ordered AlSb0.5As0.5 (#115), interstitial P atom (P_i), alloy with an ordered atomic arrangement
functional: r2SCAN+rVV10
Bader charge of the P atom in charge state +1: -1.13 e
Bader charge of the P atom in charge state 0: -1.37 e
Bader charge of the P atom in charge state -1: -1.61 e